{"compound": "VIr3 intermetallic", "space_group": "Pm-3m", "method": "hybrid DFT (HSE06)", "density of states within about 0.4 eV of the Fermi level [states/eV per atom]": 0.357}
{"compound": "InSnCrF6", "space_group": "P3", "method": "MS1", "magnetic moment [μB per atom]": 0.33}
{"compound": "MnZn2PN4", "space_group": "Fmm2", "system": "point defect Sn_P, 1 out of 4", "method": "TM", "remark": "doubtful", "net spin moment of the cell [μB]": 0.156, "largest spin moment on one atom [μB]": 3.754}
{"compound": "Ba2Pd3AuSn4 intermetallic", "space_group": "P-4m2", "system": "point defect Au_Pd[0] (4-fold site), 30-site supercell", "method": "DFT (PBEsol)", "density of states within about 0.4 eV of the Fermi level [states/eV per atom]": 0.516}
{"compound": "titanium nickel telluride (TiNi2Te3)", "space_group": "P21/m", "method": "BEEF-vdW", "formation energy [eV per atom]": -0.46}
{"compound": "nickel silicide (Ni5Si)", "space_group": "P-62m", "system": "(10-10) surface plane, t_film = 7.3 Å", "method": "hybrid DFT (HSE06)", "density of states within about 0.2 eV of the Fermi level [states/eV per atom]": 0.584}
{"compound": "magnesium mercury zinc telluride (MgHg2Zn2Te5)", "space_group": "Imm2", "system": "(100) surface plane, t_film = 8.9 Å", "method": "hybrid DFT (HSE06)", "theoretical smallest direct gap [eV]": 1.708}
{"compound": "Hf6Sb2As", "space_group": "P-62m", "method": "DFT (r2SCAN)", "lattice constant a [Å]": 7.513, "lattice constant c [Å]": 3.839, "density [g/cm³]": 12.29, "mean distance to the nearest neighbour [Å]": 2.810, "shortest distance between two atoms [Å]": 2.669}